GGA-PBEsol predicts that LaZnPb (P63mc, hexagonal) has an average volume per atom of 25.7 Å^3/atom.
GGA-PBEsol predicts that TiVW (P4/nmm, tetragonal) has an average volume per atom of 14.9 Å^3/atom.
MACE-MPA-0 (machine-learned potential) gives TaNbWMo (I4/mmm) an average volume per atom of 17.0 Å^3/atom.
r²SCAN+D3(BJ)-ATM predicts that ZrSn2S3Se3 (P3m1) (-1% biaxial strain in the (0001) plane) has an average volume per atom of 24.5 Å^3/atom.
GGA-PBEsol gives InAl3P2Sb2 (Cm, monoclinic) an average volume per atom of 25.6 Å^3/atom.
TPSS gives α-ThSi2-type lanthanum digermanide (I41/amd, tetragonal) an average volume per atom of 24.1 Å^3/atom.
optB88-vdW predicts that MgHg4SeTe4 (R3m) has an average volume per atom of 35.6 Å^3/atom.
GGA-PBEsol predicts that Lu2S2Te (Immm, orthorhombic) has an average volume per atom of 27.2 Å^3/atom.